First-principles data

At the r2SCAN level, Ni$_{2}$Pt$_{8}$Zn (space group C2/m) shows a saturation magnetic polarisation J$_{s}$ of 0.26 T and a DOS spin polarization at E$_{F}$ of -18 %.